Computed values

According to r²SCAN, a substitutional B impurity at the O site in ZrSiO4 in No. 141 has a net atomic charge of B from Bader analysis, defect charge state -2 of -1.72 e and a net atomic charge of B from Bader analysis, defect charge state -3 of -1.99 e.